DFT results

| formula | symmetry | case | functional | remark | result |
|---|---|---|---|---|---|
| Mg1 O6 Pt3 | No. 65 | - | DFT (r2SCAN) | - | minimum optical phonon frequency ω_min at the Γ point (imaginary modes negative) 131.8 cm-1; average κ_L at 300 K 31.59 W/(m K); κ_l,avg (300 K, no isotope scattering) 32.05 W/(m K) |
| GePTe3 | R-3 | +3% biaxial strain in the (0001) plane, other dimensions held | PET-OMAD-S+D3(BJ) (machine-learned potential) | - | minimum optical phonon frequency ω_min at the Γ point (imaginary modes negative) 58.97 cm-1 |
| Ba3CdTa2O9 | P-3m1 | - | DFT-PBEsol | - | minimum optical phonon frequency ω_min at the Γ point (imaginary modes negative) -25.78 cm-1 |
| As1 Pt5 Si1 | No. 123 | lattice parameters set to Ni5SiAs values | hybrid DFT (HSE06) | - | minimum optical phonon frequency ω_min at the Γ point (imaginary modes negative) 107.2 cm-1 |
| Al1 Pt5 | No. 65 | - | DFT (r2SCAN) | - | minimum optical phonon frequency ω_min at the Γ point (imaginary modes negative) 85.58 cm-1 |
| Hf1 S6 Sn2 | No. 164 | - | r²SCAN+D3(BJ) | - | minimum optical phonon frequency ω_min at the Γ point (imaginary modes negative) 20.17 cm-1 |
| In3 Pd2 | No. 164 | (0001)-plane biaxial strain: -1.6% | DFT (r2SCAN) | - | minimum optical phonon frequency ω_min at the Γ point (imaginary modes negative) 94.92 cm-1 |
| Ta2ZnAl | Amm2 | - | PET-MAD-S 1.6 (machine-learned potential) | - | minimum optical phonon frequency ω_min at the Γ point (imaginary modes negative) 85.05 cm-1 |
| Ca1 Ir1 La1 | No. 156 | lattice parameters set to SrLaIr values | PET-MAD-S 1.6 (machine-learned potential) | - | minimum optical phonon frequency ω_min at the Γ point (imaginary modes negative) 82.88 cm-1 |
| C1 Co1 N2 | No. 194 | (0001)-plane biaxial strain: -3% | hybrid DFT (HSE06) | - | minimum optical phonon frequency ω_min at the Γ point (imaginary modes negative) 84.00 cm-1 |
| Al3 As5 Ga2 | No. 160 | - | DFT-PBEsol | - | minimum optical phonon frequency ω_min at the Γ point (imaginary modes negative) 43.71 cm-1 |
| Sr2MnO3 | Immm | +1% uniaxial strain along [010], other dimensions held | SevenNet-0 (machine-learned potential) | - | minimum optical phonon frequency ω_min at the Γ point (imaginary modes negative) 68.40 cm-1 |
| O1 S3 Si2 | No. 5 | (010)-plane biaxial strain: +1% | PET-OMAD-S (machine-learned potential) | - | minimum optical phonon frequency ω_min at the Γ point (imaginary modes negative) 98.34 cm-1 |
| IF3 | Cmc21 | at 1 GPa | PET-MAD-S 1.6+D3(BJ) (machine-learned potential) | doubtful: this method may have relaxed the cell to another structure than the given one | minimum optical phonon frequency ω_min at the Γ point (imaginary modes negative) 47.32 cm-1 |
| Cd2 Hg2 S5 Zn1 | No. 119 | - | MACE-MPA-0 (machine-learned potential) | - | minimum optical phonon frequency ω_min at the Γ point (imaginary modes negative) 28.32 cm-1 |
| Hf2 W3 | No. 166 | - | DFT-PBEsol | - | minimum optical phonon frequency ω_min at the Γ point (imaginary modes negative) 124.4 cm-1 |
| As6 B2 Ga1 In3 | No. 156 | - | DFT-PBEsol | - | minimum optical phonon frequency ω_min at the Γ point (imaginary modes negative) 28.82 cm-1 |
| Cr1 Mn1 V4 | No. 123 | - | hybrid DFT (HSE06) | - | minimum optical phonon frequency ω_min at the Γ point (imaginary modes negative) 66.79 cm-1 |
| 1T-PdSe2 | - | +2.25% shear deformation between [0001] and [1-100] | PET-OMat-S (machine-learned potential) | - | minimum optical phonon frequency ω_min at the Γ point (imaginary modes negative) 117.3 cm-1 |
| AcGaF6 | R-3m | at 8 GPa | DFT-PBEsol | - | minimum optical phonon frequency ω_min at the Γ point (imaginary modes negative) -95.69 cm-1; mean electronic dielectric constant ε_∞ 2.727; mean long-wavelength refractive index 1.651; birefringence (n_e − n_o) 0.025 |
| Mo4 Nb1 Ru1 | No. 156 | - | PET-MAD-S 1.6 (machine-learned potential) | - | minimum optical phonon frequency ω_min at the Γ point (imaginary modes negative) 131.2 cm-1 |
| B1 Ga3 P4 | No. 115 | (001)-plane biaxial strain: +1.5% | DFT-PBEsol | - | minimum optical phonon frequency ω_min at the Γ point (imaginary modes negative) 88.08 cm-1 |
| Pb1 Pd5 | No. 155 | - | DFT-PBEsol | - | minimum optical phonon frequency ω_min at the Γ point (imaginary modes negative) 68.24 cm-1 |
| FeB-type TiSi | No. 62 | (100)-plane biaxial strain: -0.8% | DFT-PBEsol | - | minimum optical phonon frequency ω_min at the Γ point (imaginary modes negative) 173.1 cm-1 |
| Al2 Ca1 O4 | No. 11 | (001)-plane biaxial strain: +1.6% | SevenNet-0 (machine-learned potential) | - | minimum optical phonon frequency ω_min at the Γ point (imaginary modes negative) 118.0 cm-1 |
| Tl2CuSbS4 | I-42m | - | WC | - | minimum optical phonon frequency ω_min at the Γ point (imaginary modes negative) 10.06 cm-1 |
| gamma'-MoC | No. 194 | at 8 GPa | hybrid DFT (HSE06) | - | minimum optical phonon frequency ω_min at the Γ point (imaginary modes negative) 160.9 cm-1 |
| Al2 Ni1 Pt1 | No. 225 | - | DFT-PBEsol | - | minimum optical phonon frequency ω_min at the Γ point (imaginary modes negative) 120.8 cm-1; λ_e-ph 0.571; electron mean free path (EMFP) at 300 K 12.99 nm |
| Bi1 Se3 Tl1 | No. 160 | - | rVV10 | - | minimum optical phonon frequency ω_min at the Γ point (imaginary modes negative) 33.35 cm-1 |
| In2 P1 Sb1 | No. 12 | - | PET-OMat-S (machine-learned potential) | - | minimum optical phonon frequency ω_min at the Γ point (imaginary modes negative) 60.44 cm-1 |
| gamma-Si3N4 | Fd-3m | - | MACE-MPA-0 (machine-learned potential) | - | minimum optical phonon frequency ω_min at the Γ point (imaginary modes negative) 305.5 cm-1 |
| Pb1 Ra1 Se2 | No. 166 | - | DFT-PBEsol | - | minimum optical phonon frequency ω_min at the Γ point (imaginary modes negative) 40.41 cm-1; mean electronic dielectric constant ε_∞ 8.823; mean long-wavelength refractive index 2.970 |